Ti adatom on the Si-terminated C49 TiSi2(021) surface, bulk-terminated surface; PBEsol (remark: the same calculation in r2SCAN missed its lab check on pure metals' adatoms; a lower path may exist; uses lower magnetic states in which it wasn't relaxed; another, rearranged cut of this plane is lower; this ideal face wouldn't be stable in equilibrium); migration energy barrier transverse to [100] 1.87 eV; activation energy for diffusion perpendicular to [100] (formation + migration), stoichiometric crystal at 300 °C 3.19 eV
anatase (TiO2)_8 containing 2 substitutional Hf at Ti positions, space group P-1, single quasi-random configuration, relaxed stress-free cell, referred to ideal anatase axes with a ≤ b; PBEsol (remark: the same calculation in r2SCAN+rVV10 missed its lab check; functionals give different space groups); soft-mode wavenumber along a 89 cm⁻¹; frequency of the b-polarised soft phonon 53 cm⁻¹; soft-mode frequency along the c axis 300 cm⁻¹; a-axis soft-mode contribution normalized to the a-axis ionic dielectric constant 0.65; soft-mode fraction of the ionic dielectric constant along b 0.13; fraction of the c-axis ionic permittivity due to the soft mode 0.54
a Si dangling bond (backed by two Si and one O) near the interface of HfO2/SiO2 on Si(001), 0.6 Å into the Si from interface 1, the upper (001) face of Si against SiO2, total charge 0, reaction: Si• + H2O → Si-OH + H; HISS + transition-state theory with a kT/h prefactor (remark: one path at one site in one model; the molecule starts bonded to another atom; the released atom ends up bonded, not free; an end point may not be fully relaxed; not checked against measurements); log₁₀ of the forward reaction rate (s⁻¹) including zero-point energy at 125 °C -13.6; log₁₀ of the forward reaction rate (s⁻¹) including zero-point energy at 400 °C -2.5
amorphous oxide with a metal composition of In:Ga:Zn = 1:3:2, Ga atom (bonded to 4 O; 3.20 Å from the defect) at an O vacancy holding one H (charge +1; as H on metal; the missing O was bonded to 2 Ga and 1 Zn; nearest metals Ga at 2.0 Å, Ga at 2.0 Å, Zn at 2.9 Å, Ga at 3.2 Å and Ga at 3.3 Å); r2SCAN (remark: such values missed their lab check; a learned potential made the glass); C_Q (e²qQ/h) of ⁷¹Ga 20.7 MHz; electric-field-gradient (EFG) asymmetry η 0.75
WOCl4 + SiH2Cl2 → WO(SiHCl2)Cl3 + HCl (silylation, gas phase); PBE0-D3(BJ)//ωB97X-D3(BJ) (remark: not checked against measurements); enthalpy of reaction at 298 K 57.3 kJ/mol
a-InGaZnO4 at a low density of 5.24 g/cm³, O atom (bonded to 1 In, 1 Ga and 1 Zn; 3.17 Å from the defect) at an O vacancy holding one H (charge +1; as H on metal; the missing O was bonded to 1 In, 1 Ga and 1 Zn; nearest metals Zn at 1.8 Å, In at 2.0 Å, Ga at 2.8 Å, Zn at 3.0 Å and Zn at 3.3 Å); HSE06 on r²SCAN geometries (remark: such values missed their lab check; a learned potential made the glass; the structure isn't a minimum in HSE06); C_Q (e²qQ/h) of ¹⁷O 5.36 MHz
gas-phase dissociative ionization e⁻ + PCl2(OSiMe3) → PCl2 + OSiMe3⁺ (rearranged) + 2 e⁻; PBE0-D3(BJ)//ωB97X-D3(BJ) (remark: not checked against measurements); thermodynamic energy threshold E_thr at 0 K 10.28 eV
monoclinic HfO2, point defect Sc(Hf), total spin moment of 1 μB in the 0 charge state and 0 μB in the -1 charge state; HSE06 (remark: the same atoms are lower as another defect; such energies were too low in their lab check); photon energy of vertical emission on electron capture at charge 0, if radiative 3.87 eV